First-principles data

- Pd6BiSb [Pmma]: DFT (r2SCAN) electric field gradient (EFG) Vzz at bismuth nuclei -6.72 ×10²¹ V/m², asymmetry parameter η of the Bi EFG tensor 0.86, abs(CQ) for Bi 68.6 MHz, max. NQR freq. (Bi) 10.7 MHz
- CdV2O4 [I41/a]: r2SCAN+U electric field gradient (EFG) Vzz at oxygen nuclei 1.17 ×10²¹ V/m², asymmetry parameter η of the O EFG tensor 0.92, abs(CQ) for O 0.727 MHz, max. NQR freq. (O) 0.195 MHz
- Sr2C2At [C2/c]: r2SCAN+rVV10 electric field gradient (EFG) Vzz at astatine nuclei 15.4 ×10²¹ V/m², asymmetry parameter η of the At EFG tensor 0.55
- CoPt12Zn3 [P4/mmm]: DFT (r2SCAN) electric field gradient (EFG) Vzz at cobalt nuclei -2.73 ×10²¹ V/m², asymmetry parameter η of the Co EFG tensor 0.00, abs(CQ) for Co 27.8 MHz, max. NQR freq. (Co) 5.95 MHz
- In8Ga [I4/mmm]: DFT (r2SCAN) electric field gradient (EFG) Vzz at gallium nuclei 0.91 ×10²¹ V/m², asymmetry parameter η of the Ga EFG tensor 0.00, abs(CQ) for Ga 3.76 MHz, max. NQR freq. (Ga) 1.88 MHz
- UPdGe [Pnma]: DFT (r2SCAN) electric field gradient (EFG) Vzz at palladium nuclei 7.05 ×10²¹ V/m², asymmetry parameter η of the Pd EFG tensor 0.42, abs(CQ) for Pd 112 MHz, max. NQR freq. (Pd) 32.7 MHz, electric field gradient (EFG) Vzz at germanium nuclei 3.80 ×10²¹ V/m², asymmetry parameter η of the Ge EFG tensor 0.31
- CaCe2Se2F4 [I4/mmm]: DFT (r2SCAN) electric field gradient (EFG) Vzz at fluorine nuclei 1.01 ×10²¹ V/m², asymmetry parameter η of the F EFG tensor 0.64
- Rb2BaThO4 [P2/m]: DFT (r2SCAN) electric field gradient (EFG) Vzz at barium nuclei 22.8 ×10²¹ V/m², asymmetry parameter η of the Ba EFG tensor 0.76, abs(CQ) for Ba 130 MHz, max. NQR freq. (Ba) 71.1 MHz, electric field gradient (EFG) Vzz at thorium nuclei 54.1 ×10²¹ V/m², asymmetry parameter η of the Th EFG tensor 0.21
- Ta2CuGa3 [P63/mmc]: DFT (r2SCAN) electric field gradient (EFG) Vzz at tantalum nuclei -11.4 ×10²¹ V/m², asymmetry parameter η of the Ta EFG tensor 0.00, abs(CQ) for Ta 871 MHz, max. NQR freq. (Ta) 187 MHz, electric field gradient (EFG) Vzz at copper nuclei 2.65 ×10²¹ V/m², asymmetry parameter η of the Cu EFG tensor 0.00
- La9InSn2 [P4/mmm]: DFT (r2SCAN) electric field gradient (EFG) Vzz at indium nuclei -0.34 ×10²¹ V/m², asymmetry parameter η of the In EFG tensor 0.00, abs(CQ) for In 6.35 MHz, max. NQR freq. (In) 1.06 MHz, electric field gradient (EFG) Vzz at tin nuclei 0.18 ×10²¹ V/m², asymmetry parameter η of the Sn EFG tensor 0.00
- SrMg4In [Pmma]: DFT (r2SCAN) electric field gradient (EFG) Vzz at strontium nuclei 3.31 ×10²¹ V/m², asymmetry parameter η of the Sr EFG tensor 0.34, abs(CQ) for Sr 24.4 MHz, max. NQR freq. (Sr) 4.03 MHz, electric field gradient (EFG) Vzz at indium nuclei -6.60 ×10²¹ V/m², asymmetry parameter η of the In EFG tensor 0.13
- TiMn3Ga2C2 [P3m1]: DFT (r2SCAN) electric field gradient (EFG) Vzz at titanium nuclei 1.99 ×10²¹ V/m², asymmetry parameter η of the Ti EFG tensor 0.00, abs(CQ) for Ti 11.9 MHz, max. NQR freq. (Ti) 2.54 MHz
- Ca8Pd2Bi [C2/m]: DFT (r2SCAN) electric field gradient (EFG) Vzz at palladium nuclei -3.33 ×10²¹ V/m², asymmetry parameter η of the Pd EFG tensor 0.26, abs(CQ) for Pd 53.1 MHz, max. NQR freq. (Pd) 15.7 MHz, electric field gradient (EFG) Vzz at bismuth nuclei 31.6 ×10²¹ V/m², asymmetry parameter η of the Bi EFG tensor 0.52
- Sr4ZnGa3 [Imm2]: DFT (r2SCAN) electric field gradient (EFG) Vzz at zinc nuclei -6.41 ×10²¹ V/m², asymmetry parameter η of the Zn EFG tensor 0.87, abs(CQ) for Zn 18.9 MHz, max. NQR freq. (Zn) 5.11 MHz
- Pb2CoTeO6 [P-1]: r2SCAN+U electric field gradient (EFG) Vzz at tellurium nuclei -1.07 ×10²¹ V/m², asymmetry parameter η of the Te EFG tensor 0.54
- TiNi6Ga [P4/mmm]: DFT (r2SCAN) electric field gradient (EFG) Vzz at titanium nuclei 0.63 ×10²¹ V/m², asymmetry parameter η of the Ti EFG tensor 0.00, abs(CQ) for Ti 3.75 MHz, max. NQR freq. (Ti) 0.804 MHz, electric field gradient (EFG) Vzz at gallium nuclei 0.21 ×10²¹ V/m², asymmetry parameter η of the Ga EFG tensor 0.00
- AgTaO(SeO3)2 [Cmcm]: r2SCAN+rVV10 electric field gradient (EFG) Vzz at selenium nuclei -39.0 ×10²¹ V/m², asymmetry parameter η of the Se EFG tensor 0.39
- NaGaTa(PO4)3 [R3c]: DFT (r2SCAN) electric field gradient (EFG) Vzz at sodium nuclei -0.95 ×10²¹ V/m², asymmetry parameter η of the Na EFG tensor 0.00, abs(CQ) for Na 2.38 MHz, max. NQR freq. (Na) 1.19 MHz, electric field gradient (EFG) Vzz at gallium nuclei 0.20 ×10²¹ V/m², asymmetry parameter η of the Ga EFG tensor 0.00
- Mg2Pt9In [P4/mmm]: DFT (r2SCAN) electric field gradient (EFG) Vzz at magnesium nuclei -0.04 ×10²¹ V/m², electric field gradient (EFG) Vzz at indium nuclei 1.36 ×10²¹ V/m², asymmetry parameter η of the In EFG tensor 0.00, abs(CQ) for In 25.3 MHz, max. NQR freq. (In) 4.22 MHz
- Ba2BiPtO6 [Fm-3m]: DFT (r2SCAN) electric field gradient (EFG) Vzz at barium nuclei 0.00 ×10²¹ V/m², electric field gradient (EFG) Vzz at bismuth nuclei 0.00 ×10²¹ V/m², electric field gradient (EFG) Vzz at platinum nuclei 0.00 ×10²¹ V/m², electric field gradient (EFG) Vzz at oxygen nuclei 14.7 ×10²¹ V/m², asymmetry parameter η of the O EFG tensor 0.00, abs(CQ) for O 9.10 MHz
- Cr2Fe3Al3 [Immm]: DFT (r2SCAN) electric field gradient (EFG) Vzz at chromium nuclei 1.07 ×10²¹ V/m², asymmetry parameter η of the Cr EFG tensor 0.51, abs(CQ) for Cr 3.89 MHz, max. NQR freq. (Cr) 2.03 MHz
- Fr2LiRh3F12 [R-3m]: DFT (r2SCAN) electric field gradient (EFG) Vzz at rhodium nuclei -11.3 ×10²¹ V/m², asymmetry parameter η of the Rh EFG tensor 0.01
- YCuGa [Pnma]: DFT (r2SCAN) electric field gradient (EFG) Vzz at yttrium nuclei 2.73 ×10²¹ V/m², asymmetry parameter η of the Y EFG tensor 0.80, electric field gradient (EFG) Vzz at copper nuclei 3.56 ×10²¹ V/m², asymmetry parameter η of the Cu EFG tensor 0.24, abs(CQ) for Cu 18.9 MHz, max. NQR freq. (Cu) 9.55 MHz
- CsRuInH6 [P312]: DFT (r2SCAN) electric field gradient (EFG) Vzz at hydrogen nuclei 1.10 ×10²¹ V/m², asymmetry parameter η of the H EFG tensor 0.23, abs(CQ) for H 0.076 MHz, max. NQR freq. (H) 0.062 MHz
- Na3Pb2PaTe6 [C2/m]: r2SCAN+rVV10 electric field gradient (EFG) Vzz at lead nuclei -2.91 ×10²¹ V/m², asymmetry parameter η of the Pb EFG tensor 0.15, electric field gradient (EFG) Vzz at protactinium nuclei 2.29 ×10²¹ V/m², asymmetry parameter η of the Pa EFG tensor 0.68
- Ba2PdAg3Bi4 [P-4m2]: r2SCAN+rVV10 electric field gradient (EFG) Vzz at barium nuclei -1.26 ×10²¹ V/m², asymmetry parameter η of the Ba EFG tensor 0.11, abs(CQ) for Ba 7.20 MHz, max. NQR freq. (Ba) 3.61 MHz, electric field gradient (EFG) Vzz at palladium nuclei 0.66 ×10²¹ V/m², asymmetry parameter η of the Pd EFG tensor 0.00
- C13H14ClN3O3Pt [P-1]: r2SCAN+rVV10 electric field gradient (EFG) Vzz at chlorine nuclei 16.6 ×10²¹ V/m², asymmetry parameter η of the Cl EFG tensor 0.34, abs(CQ) for Cl 32.9 MHz, max. NQR freq. (Cl) 16.7 MHz
- YPdAs [P63mc]: DFT (r2SCAN) electric field gradient (EFG) Vzz at yttrium nuclei 0.46 ×10²¹ V/m², asymmetry parameter η of the Y EFG tensor 0.00, electric field gradient (EFG) Vzz at arsenic nuclei -2.81 ×10²¹ V/m², asymmetry parameter η of the As EFG tensor 0.00, abs(CQ) for As 21.1 MHz, max. NQR freq. (As) 10.6 MHz
- PbTiOF4 [Pbcm]: r2SCAN+rVV10 electric field gradient (EFG) Vzz at oxygen nuclei 0.92 ×10²¹ V/m², asymmetry parameter η of the O EFG tensor 0.42, abs(CQ) for O 0.570 MHz, max. NQR freq. (O) 0.166 MHz
- RbPbAsCl6 [P312]: r2SCAN+rVV10 electric field gradient (EFG) Vzz at arsenic nuclei 0.25 ×10²¹ V/m², asymmetry parameter η of the As EFG tensor 0.00, abs(CQ) for As 1.91 MHz, max. NQR freq. (As) 0.954 MHz, electric field gradient (EFG) Vzz at chlorine nuclei 11.7 ×10²¹ V/m², asymmetry parameter η of the Cl EFG tensor 0.61
- Y2Bi2O7 [Fd-3m]: DFT (r2SCAN) electric field gradient (EFG) Vzz at yttrium nuclei -6.00 ×10²¹ V/m², asymmetry parameter η of the Y EFG tensor 0.00, electric field gradient (EFG) Vzz at bismuth nuclei 24.3 ×10²¹ V/m², asymmetry parameter η of the Bi EFG tensor 0.00, abs(CQ) for Bi 248 MHz, max. NQR freq. (Bi) 41.4 MHz
- CeSmN2 [R-3m]: DFT (r2SCAN) electric field gradient (EFG) Vzz at nitrogen nuclei 0.16 ×10²¹ V/m², asymmetry parameter η of the N EFG tensor 0.00, abs(CQ) for N 0.079 MHz, max. NQR freq. (N) 0.059 MHz